First-principles data

| Compound | Symmetry | Case | Method | Result |
|---|---|---|---|---|
| ZrPbCa2O6 | R3, rhombohedral | - | r2SCAN | magnetic moment 0.00 μB/atom |
| CoIrAl2 | Fm-3m | - | r2SCAN | bulk modulus 203 GPa |
| NiMg5Nd | Cmcm, orthorhombic | - | r2SCAN | bulk modulus 49 GPa |
| TiClF3 | I41/a | - | r2SCAN | shear modulus 3 GPa; Young's modulus E 9 GPa |
| SrCa3Se4 | Pm-3m | - | an optimally tuned hybrid (PBE-based, with a spin-orbit correction) | theoretical optimally tuned hybrid-functional separation between the lowest direct gap and the fundamental gap 0.00 eV |
| gallium arsenate | Pnma, orthorhombic | - | G0W0 with spin-orbit coupling | theoretical energy band gap 5.54 eV |
| Re2Zr | R-3m, rhombohedral | (10-17) face | r2SCAN | specific surface energy 3.05 J/m2 |
| MoPb12KS14 | R-3, rhombohedral | (3-1-24) face | r²SCAN+rVV10 | ionization potential (IP) 4.07 eV |
| Cu2IrLa4Si3HBr | R3m, rhombohedral | - | r2SCAN | maximum magnetic moment on an individual atom 0.13 μ_B; μ_0M_s 0.02 T; Fermi-level spin polarization magnitude 21 %; energy of the lowest non-ferromagnetic order relative to the ferromagnetic state 15 meV per magnetic atom |
| AcSr4AsSe4 | I4/m, tetragonal | neutral vacant Se site, Se-rich | r²SCAN+rVV10 | ΔEf 5.24 eV |
| TcAlN2 | P-4m2, tetragonal | - | r2SCAN | density 5.76 g cm⁻³; signed distance to the hull of all other phases (positive above) 352 meV/atom; cohesive energy per atom 5.40 eV atom⁻¹; N(EF) 0.30 per eV per atom |
| ZnMg3N | Pm-3m, cubic | (310) face | r2SCAN | specific surface energy 1.05 J/m2 |